Simulation summary

## Cr3C2 (Cmcm), Fe substituting for Cr (site 2 of 2), 1 in 18
DFT-LDA results
electronic density of states near the Fermi level (within about 0.4 eV): 0.807 states/eV per atom

## 4Ha-NbSe2, Te on the Se site (site 3 of 4), substituted fraction x = 1/24
rVV10 results
electronic density of states near the Fermi level (within about 0.4 eV): 0.755 states/eV per atom

## CaMg6Y (P-6m2), neutral Y-on-Mg antisite (site 1 of 2), 48-atom supercell
r2SCAN meta-GGA results
electronic density of states near the Fermi level (within about 0.4 eV): 0.659 states/eV per atom

## CaMg2Zn9 (C2/m), neutral Zn monovacancy (site 2 of 3), 36-atom supercell
HISS results
electronic density of states near the Fermi level (within about 0.4 eV): 0.236 states/eV per atom

## In3Al2N4As (Cm), B on the Al site (next to 1 N), substituted fraction x = 1/6
r2SCAN meta-GGA results
electronic density of states near the Fermi level (within about 0.4 eV): 0.048 states/eV per atom

## NiPdPt2Bi4 (P2/m)
DFT (PBEsol) results
electronic density of states near the Fermi level (within about 0.4 eV): 0.519 states/eV per atom
ΔE_mix vs. P-3m1 NiPtBi2 and P-3m1 PdPtBi2: 9.314 meV per atom

## Ti2GaC MAX phase (P6_3/mmc), W on the Ti site, substituted fraction x = 1/16
r2SCAN meta-GGA results
electronic density of states near the Fermi level (within about 0.4 eV): 0.351 states/eV per atom

## HfTiCo2Cu2Al2 (P-4m2), neutral Al-on-Cu antisite, 32-atom supercell
r2SCAN meta-GGA results
electronic density of states near the Fermi level (within about 0.4 eV): 0.635 states/eV per atom

## monoclinic NbTe2 (C2/m)
r2SCAN meta-GGA results
electronic density of states near the Fermi level (within about 0.4 eV): 0.429 states/eV per atom

## TiPd4Au3 (C2/m), In on the Au site (next to 4 Au and 8 Pd), substituted fraction x = 1/12
r2SCAN meta-GGA results
electronic density of states near the Fermi level (within about 0.4 eV): 0.479 states/eV per atom

## La2Ir2Al3 (C2/m)
r2SCAN+SOC results
electronic density of states near the Fermi level (within about 0.4 eV): 0.559 states/eV per atom

## La3NiCu3 (P-1)
DFT (PBEsol) results
electronic density of states near the Fermi level (within about 0.4 eV): 0.758 states/eV per atom